When Ir8Mg [No. 139] is calculated with r²SCAN+D3(BJ), the calculated band gap is 0.00 eV.
We ran HSE12s on NdSF [No. 129] and found that its magnetic moment is 1.00 μB per atom.
When IrHfCa [No. 129] is calculated with HSE06, the calculated band gap is 0.00 eV.
When NiCu5 [Amm2] is calculated with EAM (force field), the volume is 11.8 Å³ per atom.
When a selenium-on-phosphorus substitution (4-fold site) in Rh4SrP3 [No. 123] (1 in 12) is calculated with vdW-DF3-opt1, the density of states within about 0.4 eV of the Fermi level is 0.406 states/eV per atom.
We ran PET-OMat-S (machine-learned potential) on CdPtHf [No. 11] and found that its volume is 19.0 Å³ per atom.
When Sn3HgSbAs(010) [No. 11] (8.2 Å film) is calculated with BEEF-vdW (remark: doubtful: it includes the strain energy of another functional's geometry), the surface energy is 0.27 J/m².
When PdCu2GeSe4 [No. 121] is calculated with PBEsol, the density of states within about 0.4 eV of the Fermi level is 0.556 states/eV per atom.
When ZnCu6(10-11) [No. 148] (12.7 Å film) is calculated with PBEsol, the density of states within about 0.2 eV of the Fermi level is 0.313 states/eV per atom.
We ran LDA on the (100) surface of WTiSi2 [Pmn21] (7.9 Å film) and found that its calculated band gap is 0.00 eV.
When Zn3HgS3Se [No. 160] is calculated with HSE06, the formation energy is -0.75 eV per atom.
We ran MACE-MPA-0 (machine-learned potential) on GaIrCa2O6 [No. 12] and found that its volume is 11.7 Å³ per atom.
We ran HSE06 on TiTlCs2Br6 [No. 139] (remark: doubtful) and found that its calculated widest gap near the Fermi level is 2.644 eV.
We ran PET-OMat-S (machine-learned potential) on a lead-on-gallium substitution in GaRh3Y2Ge4 [No. 115] (1 in 4) and found that its substitution energy is 1.48 eV.
When Fe3As(0001) [No. 194] (6.3 Å film) is calculated with PBEsol, the magnetic moment is 1.65 μB per atom.
When a neutral missing lanthanum atom (site 1 of 2) in Pt4La3Ge2 [No. 12] (27-atom cell) is calculated with r2SCAN (remark: doubtful: the cell's symmetry or starting geometry may have kept it from a lower structure), the density of states within about 0.4 eV of the Fermi level is 0.612 states/eV per atom.
We ran HSE06 on a zinc-on-aluminum substitution (7-fold site) in Al3LaGe2 [No. 194] (1 in 18) and found that its density of states within about 0.4 eV of the Fermi level is 0.369 states/eV per atom.
When MgSrH4 [No. 36] is calculated with HSE06, the calculated smallest direct gap is 4.290 eV.
When PtRu3GeSi3(110) [No. 99] (8.5 Å film) is calculated with PBEsol, the surface energy is 1.18 J/m².
We ran PBEsol+DMFT on FeLa2MgSe3S3 [No. 146] and found that its largest lasting moment of a d shell in the paramagnet is 1.599 μB, its largest instantaneous moment of a d shell is 2.085 μB and its mass enhancement of the quasiparticles is 2.982.
When CeSr2O4(100) [No. 55] (12.1 Å film) is calculated with sX-LDA, the electron affinity is 2.88 eV.
We ran PBEsol on a neutral Mg vacancy (next to 10 Ga and 2 Mg) in Mg3Ga13 [Amm2] (32-atom cell) (remark: doubtful) and found that its density of states within about 0.4 eV of the Fermi level is 0.409 states/eV per atom.
When a (100) slab of Ga2AuPdCa (about 8 Å thick (on the ordered crystal's own axes)) is calculated with r2SCAN, the work function is 3.94 eV.
We ran PBEsol on Ba substituting for Sr (16-fold site) in Sr2Pd5P2 [P4/mmm] (1 in 8) and found that its substitution energy is 0.63 eV.
When Ag4Ga4Se7S [P1] is calculated with PBEsol+D3, the electron effective mass is 0.06 electron masses.
We ran PBEsol on a neutral missing silicon atom (site 6 of 7) in TaSi7C8 [No. 8] (32-atom cell) and found that its density of states within about 0.4 eV of the Fermi level is 0.162 states/eV per atom.
When Cd substituting for Ga (site 2 of 5) in Ba2CuGa7 [Cmm2] (1 in 21) is calculated with r²SCAN+SOC (remark: doubtful: it includes the strain energy of another functional's geometry), the substitution energy is 0.41 eV.
We ran PBEsol on TiLi2F6 [No. 162] (remark: doubtful) and found that its electron effective mass is 8.95 electron masses.
When an iridium-on-iron substitution in Ga3Fe [No. 136] (1 in 8) is calculated with BEEF-vdW, the net spin moment of the cell is 0.919 μB and the largest spin moment on one atom is 0.342 μB.
We ran rMS-RPBEl on a neutral O interstitial in H6Cu3NiO6Cl2 [R-3m] (36-atom cell) and found that its net spin moment of the cell is 10 μB and its largest spin moment on one atom is 1.677 μB.
When Zn2Mg(001) [No. 15] (9.6 Å film) is calculated with PBEsol (remark: doubtful), the work function is 3.79 eV.
When AlIn2AsSb2 [No. 1] is calculated with HSE12 (remark: doubtful), the refractive index at 589 nm is 3.955.